DFT results

Task: estimate the WC result for In_Al (next to 1 N) in Ga2AlNP2 (space group P3m1) (25% In).
Answer: calculated HOMO-LUMO energy gap ΔE_HL 0.000 eV